Simulation summary

MgAg2ZrSe4 (I-4); HSE; V/N: 28 Å^3/atom
imiterite Ag2HgS2; PET-OMAD-S (machine-learned potential); bulk modulus B: 65 GPa
Hf2Ru (I4/mmm), on the lattice of Nb2Ru; r²SCAN; electronic DOS in a window of about ±0.2 eV centered on the Fermi energy: 0.792 states/eV per atom; average Fermi velocity: 4.150 10⁵ m/s
TaPt2S3Se3 (Cm), +2.4% biaxial strain in the (100) plane; rev-vdW-DF2; electronic DOS in a window of about ±0.2 eV centered on the Fermi energy: 0.506 states/eV per atom; energy difference ΔE with respect to the unstrained lattice: 5.365 meV atom⁻¹; mean in-plane normal stress in the tension-positive convention: 1.691 GPa
Rb2GeCl4 (C2/m, #12); GGA-PBEsol; E_form: -1.5 eV atom⁻¹
IrRuZnGa (F-43m, #216), +2% (110) biaxial strain; WC; electronic DOS in a window of about ±0.2 eV centered on the Fermi energy: 0.970 states/eV per atom; average Fermi velocity: 4.207 10⁵ m/s
WVS4 (Cmm2, #35); r²SCAN+D3(BJ); V/N: 18 Å^3/atom
ordered In0.4Ga0.6As0.8Sb0.2 (I-4m2, #119); r²SCAN; E_form: -0.3 eV atom⁻¹
Pb3SnS4 (C2/c); SOGGA; V/N: 25 Å^3/atom
CoCrS2Br2, nanosheet; DFT-LDA; valence band maximum below the vacuum level: 5.7 eV
SrZrBiSbO8 (Cm); SevenNet-0 (machine-learned potential) (remark: without LO-TO splitting); highest optical phonon frequency at Γ: 692 cm^-1
SnGeS2Se2 (Cm), +2% biaxial strain in the (100) plane, other dimensions held; AK13 (remark: doubtful); directional harmonic mean hole mass ⟨1/m_h*⟩⁻¹: 0.860 m_e